At the r²SCAN level, oxygen vacancy near the a-Al2O3/a-InGaZn4O7 interface (2.2 Å into the amorphous InGaZn4O7 from interface 1, at a site bonded to 4 Zn) (remark: one site in one model; a lower structure may be missing; the same calculation in HSE06 missed its lab check) shows an effective U for charge state +1 of -0.54 eV. According to TASK, an O vacancy near the interface of Al2O3 on GaN(0001) (0.8 Å into the amorphous Al2O3 from interface 1, the Ga face, (0001), of GaN against Al2O3, at a site bonded to 2 Al + 1 Ga) (remark: one site in one model; a lower structure may be missing; the same calculation in HSE06 missed its lab check) has an effective U for charge state +1 of -0.52 eV. According to HSE, a silicon dangling bond with three oxygen back bonds near the interface between SiO2 and Si(110) (model 2) (3.5 Å into the amorphous SiO2 from interface 1) (remark: one site in one model; not converged with the cell's size; this method missed its lab check) has an effective U for charge state 0 of 1.27 eV. At the HSE level, an interstitial O2 molecule in amorphous In-Ga-Zn oxide (In:Ga:Zn = 5:1:3) (at a site beside a void where it rests at charge 0 as a triplet O2 molecule, with O bonded to no metal, and O bonded to no metal) (remark: a learned potential made the glass; not checked against measurements, and a related check on crystals missed; one site in one model; includes a lasting rearrangement of the glass) shows an effective Hubbard correlation energy U of the defect of 0.52 eV. According to DD-PBE0, O at an interstitial site in amorphous Ga-Zn oxide (Ga:Zn = 1:2 at. ratio) (at a site where it rests at charge 0 as a peroxide ion, with O bonded to Ga at 1.90 Å, Zn at 2.08 Å, and O bonded to Zn at 1.92 Å, Zn at 1.98 Å) (remark: a learned potential made the glass; not checked against measurements, and a related check on crystals missed; a single hole may be bound too weakly; one site in one model; a lower form of another sort isn't counted) has an effective Hubbard correlation energy U of the defect of -1.17 eV. According to HISS, V_Ga near the interface of pseudomorphic Al0.5Ga0.5N on GaN(0001) (6.0 Å into the Al0.5Ga0.5N from interface 2, the N face, (000-1), of GaN against Al0.5Ga0.5N, at a site bonded to 4 N) (remark: one site in one model; the defect moves or rebonds away from this site; includes a wider rearrangement of the stack; not converged with the cell's size; the same calculation in HSE06 missed its lab check) has an effective U for charge state +3 of 0.90 eV. At the HISS level, interstitial Hf near the monoclinic HfO2(001)/amorphous SiO2 interface (1.1 Å into the amorphous SiO2 from interface 2, bonded to 5 O at charge +4, bonded to 6 O at charge -2) (remark: one site in one model; includes a wider rearrangement of the stack; the defect moves or rebonds away from this site; the same calculation in HSE06 missed its lab check) shows an effective U for charge state +2 of 2.21 eV, an effective U for charge state +1 of -0.95 eV, an effective U for charge state 0 of 2.15 eV and an effective U for charge state -1 of -0.24 eV. According to HISS, oxygen vacancy near the a-HfO2/a-InGa3Zn2O8 interface (6.3 Å into the amorphous InGa3Zn2O8 from interface 1, at a site bonded to 2 Ga + 1 In) (remark: one site in one model; a nearby site is lower; a lower state of another sort isn't counted; a lower structure may be missing; the same calculation in HSE06 missed its lab check) has an effective U for charge state +1 of -1.57 eV. According to DD-PBE0, an interstitial O2 molecule in amorphous InGaZnO4 (cooled at 270 K/ps) (at a site beside a void where it rests at charge 0 as a triplet O2 molecule, with O bonded to In at 2.57 Å, and O bonded to no metal) (remark: a learned potential made the glass; not checked against measurements, and a related check on crystals missed; one site in one model) has an effective Hubbard correlation energy U of the defect of 0.52 eV. According to DD-PBE0, amorphous indium zinc oxide (2:1 In:Zn) with one O replaced by N (at an O site originally bonded to In at 2.13 Å, In at 2.17 Å, In at 2.18 Å, In at 2.24 Å) (remark: a learned potential made the glass; not checked against measurements, and a related check on crystals missed; a single hole may be bound too weakly; one site in one model) has an effective Hubbard correlation energy U of the defect of -0.53 eV. According to HSE, an interstitial O2 molecule in amorphous In-Ga-Zn oxide (In:Ga:Zn = 2:1:1) (at a site beside a void where it rests at charge 0 as a triplet O2 molecule, with O bonded to In at 2.43 Å, and O bonded to no metal) (remark: a learned potential made the glass; not checked against measurements, and a related check on crystals missed; one site in one model) has an effective Hubbard correlation energy U of the defect of 0.58 eV. According to HSE, an interstitial O2 molecule in amorphous In2O3 (at a site beside a void where it rests at charge 0 as a triplet O2 molecule, with O bonded to In at 2.62 Å, In at 2.64 Å, and O bonded to no metal) (remark: a learned potential made the glass; not checked against measurements, and a related check on crystals missed; one site in one model) has an effective Hubbard correlation energy U of the defect of 0.46 eV. According to r²SCAN, an N vacancy near the interface of Si4O5N2 on Si(001) (0.1 Å into the amorphous Si4O5N2 from interface 2, at a site bonded to 3 Si) (remark: one site in one model; the defect moves or rebonds away from this site; includes a wider rearrangement of the stack; the same calculation in HSE06 missed its lab check) has an effective U for charge state 0 of -0.28 eV. At the HISS level, a Si dangling bond (backed by three Si, a centre of the Pb family) near the interface of Si2N2O/Si(001) interface (0.9 Å into the Si from interface 1) (remark: one site in one model; the same calculation in HSE06 failed its lab check) shows an effective U for charge state 0 of 1.21 eV. According to DD-PBE0, a-InGaZnO (In:Ga:Zn = 1:1:2) with one O atom replaced by N (at an O site originally bonded to Ga at 1.92 Å, Zn at 1.94 Å, Zn at 2.03 Å, In at 2.20 Å) (remark: a learned potential made the glass; not checked against measurements, and a related check on crystals missed; a single hole may be bound too weakly; one site in one model) has an effective Hubbard correlation energy U of the defect of -0.12 eV. At the r²SCAN level, a C vacancy near the interface of SiO2 on 4H-SiC(11-20) (3.8 Å into the 4H-SiC from interface 2, at a site bonded to 4 Si) (remark: one site in one model; a nearby site is lower; a lower state of another sort isn't counted; includes a wider rearrangement of the stack; the same calculation in HSE06 missed its lab check) shows an effective U for charge state +1 of -0.32 eV and an effective U for charge state 0 of 1.70 eV. According to HSE, O at an interstitial site in amorphous In-Ga oxide (In:Ga = 1:2 at. ratio) (at a site where it rests at charge 0 as a peroxide ion, with O bonded to Ga at 1.95 Å, In at 2.25 Å, and O bonded to Ga at 1.97 Å, In at 2.30 Å) (remark: a learned potential made the glass; not checked against measurements, and a related check on crystals missed; a single hole may be bound too weakly; one site in one model; includes a lasting rearrangement of the glass; a lower form of another sort isn't counted) has an effective Hubbard correlation energy U of the defect of -0.97 eV. At the r²SCAN level, amorphous indium zinc oxide (5:1 In:Zn) with one O replaced by N (at an O site originally bonded to Zn at 1.93 Å, In at 2.10 Å, In at 2.14 Å) (remark: a learned potential made the glass; not checked against measurements, and a related check on crystals missed; a single hole may be bound too weakly; one site in one model; in a larger cell the conduction band may take its electrons) shows an effective Hubbard correlation energy U of the defect of 0.19 eV. According to HSE, a dangling bond of Ge3≡Ge• type near the Ge(001)/GeO2 interface (0.8 Å into the Ge from interface 1) (remark: one site in one model; this method failed its lab check on Si and SiC) has an effective U for charge state 0 of 0.45 eV. According to HSE, amorphous indium gallium oxide (1:5 In:Ga) with one O replaced by N (at an O site originally bonded to Ga at 1.89 Å, Ga at 1.93 Å, Ga at 2.06 Å, Ga at 2.28 Å) (remark: a learned potential made the glass; not checked against measurements, and a related check on crystals missed; a single hole may be bound too weakly; one site in one model; includes a lasting rearrangement of the glass) has an effective Hubbard correlation energy U of the defect of 0.12 eV. According to HISS, O at an interstitial site in amorphous In-Ga-Zn oxide (In:Ga:Zn = 3:2:1 at. ratio) (at a site where it rests at charge 0 as a peroxide ion, with O bonded to In at 2.10 Å, In at 2.12 Å, and O bonded to Zn at 2.18 Å, In at 2.21 Å) (remark: a learned potential made the glass; not checked against measurements, and a related check on crystals missed; a single hole may be bound too weakly; one site in one model; a lower form of another sort isn't counted) has an effective Hubbard correlation energy U of the defect of -0.98 eV. According to HSE06 (relaxed in HSE06), O at an interstitial site in amorphous In-Ga-Zn oxide (In:Ga:Zn = 2:3:1 at. ratio) (at a site where it rests at charge 0 as a peroxide ion, with O bonded to Ga at 1.94 Å, In at 2.12 Å, and O bonded to Ga at 2.00 Å, In at 2.61 Å) (remark: a learned potential made the glass; not checked against measurements, and a related check on crystals missed; one site in one model; includes a lasting rearrangement of the glass) has an effective Hubbard correlation energy U of the defect of -0.45 eV. At the HISS level, an O vacancy near the interface of amorphous HfO2 on amorphous InGaZnO4 (1.4 Å into the amorphous InGaZnO4 from interface 1, at a site bonded to 1 Ga + 2 Zn) (remark: one site in one model; includes a wider rearrangement of the stack; the carrier is trapped on other atoms nearby; not converged with the cell's size; a lower structure may be missing; the same calculation in HSE06 missed its lab check) shows an effective U for charge state +1 of -0.83 eV. According to DD-PBE0, molecular O2 at an interstitial site in a-In-Zn-O (In:Zn atomic ratio 1:2) (at a site beside a void where it rests at charge 0 as a triplet O2 molecule, with O bonded to no metal, and O bonded to Zn at 2.34 Å, Zn at 2.44 Å) (remark: a learned potential made the glass; not checked against measurements, and a related check on crystals missed; one site in one model; includes a lasting rearrangement of the glass) has an effective Hubbard correlation energy U of the defect of 0.43 eV.